Simulation summary

formula & space group & method & result \\
\hline
BaPt2Sb2 & C2/m & r2SCAN & (ρλ)_max (worst transport axis) 57.6 ×10⁻¹⁶ Ω m² \\
ZrMnAl5 & P4/mmm, #123 & r2SCAN & (ρλ)_max (worst transport axis) 39.6 ×10⁻¹⁶ Ω m² \\
La2Mg3Cu2Al & Cm, #8 & r2SCAN & (ρλ)_max (worst transport axis) 24.8 ×10⁻¹⁶ Ω m² \\
Mg2Pd3Cu & P-3m1, #164 & r2SCAN & (ρλ)_max (worst transport axis) 20.7 ×10⁻¹⁶ Ω m² \\
Zr3SnP & Cmcm, #63 & r2SCAN & (ρλ)_max (worst transport axis) 30.5 ×10⁻¹⁶ Ω m² \\
Ta5Nb4Pt & P4/mmm & r2SCAN & (ρλ)_max (worst transport axis) 12.7 ×10⁻¹⁶ Ω m² \\
La3Ag8Al3 & C2/m, #12 & r2SCAN & (ρλ)_max (worst transport axis) 31.3 ×10⁻¹⁶ Ω m² \\
Sr5Si3H & I4/mcm & r2SCAN & (ρλ)_max (worst transport axis) 106 ×10⁻¹⁶ Ω m²; spin polarisation of the current -83 % \\
CaIrIn3Ga & Pmma, #51 & r2SCAN & (ρλ)_max (worst transport axis) 49.1 ×10⁻¹⁶ Ω m² \\
La5RhAg4 & P4/mmm & r2SCAN & (ρλ)_max (worst transport axis) 18.5 ×10⁻¹⁶ Ω m² \\
Sr2Pt3CuAl4 & P-4m2, #115 & r2SCAN & (ρλ)_max (worst transport axis) 29.2 ×10⁻¹⁶ Ω m² \\
Y4RhInGe4 & C2/m & r2SCAN & (ρλ)_max (worst transport axis) 88.5 ×10⁻¹⁶ Ω m² \\
Y2Ni3CuGa4 & P-4m2, #115 & r2SCAN & (ρλ)_max (worst transport axis) 17.0 ×10⁻¹⁶ Ω m² \\
VCo3In2 & P4/mmm, #123 & r2SCAN & (ρλ)_max (worst transport axis) 94.6 ×10⁻¹⁶ Ω m²; spin polarisation of the current -19 % \\
FePd6Pt3 & P21/m & r2SCAN & (ρλ)_max (worst transport axis) 13.8 ×10⁻¹⁶ Ω m²; spin polarisation of the current 45 % \\
Rh5Zn2Sn & I4/mmm, #139 & r2SCAN & (ρλ)_max (worst transport axis) 16.1 ×10⁻¹⁶ Ω m² \\
NbCoRh & Cmcm & r2SCAN & (ρλ)_max (worst transport axis) 19.4 ×10⁻¹⁶ Ω m² \\
Sr8PdPt2 & C2/m, #12 & r2SCAN & (ρλ)_max (worst transport axis) 50.3 ×10⁻¹⁶ Ω m² \\
Pd6Bi & R-3m & r2SCAN & (ρλ)_max (worst transport axis) 28.5 ×10⁻¹⁶ Ω m² \\
MnAu3Zn2 & P4/mmm, #123 & r2SCAN & (ρλ)_max (worst transport axis) 11.7 ×10⁻¹⁶ Ω m²; spin polarisation of the current 24 % \\
La2Mg4IrCu & Amm2, #38 & r2SCAN & (ρλ)_max (worst transport axis) 55.4 ×10⁻¹⁶ Ω m² \\
MgIn8Ga6 & R-3, #148 & r2SCAN & (ρλ)_max (worst transport axis) 14.5 ×10⁻¹⁶ Ω m² \\
Sr4Pd2Ag & Cm & r2SCAN & (ρλ)_max (worst transport axis) 53.1 ×10⁻¹⁶ Ω m² \\
Ni2Pt8Cu & C2/m, #12 & r2SCAN & (ρλ)_max (worst transport axis) 18.7 ×10⁻¹⁶ Ω m²; spin polarisation of the current 8 % \\
YOsB2 & Pnma, #62 & r2SCAN & (ρλ)_max (worst transport axis) 38.9 ×10⁻¹⁶ Ω m² \\
Ti2TaSb & Ama2 & r2SCAN & (ρλ)_max (worst transport axis) 17.8 ×10⁻¹⁶ Ω m²; spin polarisation of the current -11 % \\
Ba3Mg7Ge4 & C2/m, #12 & r2SCAN & (ρλ)_max (worst transport axis) 81.1 ×10⁻¹⁶ Ω m² \\
CoAl6 & Cmcm, #63 & r2SCAN & (ρλ)_max (worst transport axis) 14.4 ×10⁻¹⁶ Ω m² \\
Co2RhSi2 & P4/mbm, #127 & r2SCAN & (ρλ)_max (worst transport axis) 14.2 ×10⁻¹⁶ Ω m² \\
Sr3Pd8Ag & R3m, #160 & r2SCAN & (ρλ)_max (worst transport axis) 23.0 ×10⁻¹⁶ Ω m² \\
Sc5Mg2Rh2In & P4/mbm, #127 & r2SCAN & (ρλ)_max (worst transport axis) 23.1 ×10⁻¹⁶ Ω m² \\
Y3Pd2Zn3 & P-62m, #189 & r2SCAN & (ρλ)_max (worst transport axis) 32.1 ×10⁻¹⁶ Ω m² \\